According to DFT-r2SCAN, oxygen interstitial near the heterointerface of an amorphous HfO$_2$ film on amorphous In$_2$O$_3$ (1.4 Å from interface 1 in a-In$_2$O$_3$, coordinated by 2 In and 1 O in the +2 charge state and by 4 In in the -2 charge state) (remark: one site in one model; the glass itself may hold the carrier; not converged with the cell's size; the same calculation in HSE06 missed its lab check) has an ε(0/-2) − E$_{VBM}$, a-In$_2$O$_3$ of 0.87 eV.